Simulation summary

We ran HISS on the (010) surface of NiCu2Al2 [Cm] (7.1 Å film) and found that its WF is 4.43 eV.

We ran GGA-PBEsol on Ti5Ta(10-10) surface [P-62m] (4.3-Å-thick slab) and found that its WF is 3.37 eV.

When La3ZnN(11-20) surface [R-3c] (14.1-Å-thick slab) is calculated with GGA-PBEsol, the WF is 2.29 eV.

We ran WC on the (110) surface of La5NS4 [I4/mmm] (8.6 Å film) and found that its WF is 2.16 eV.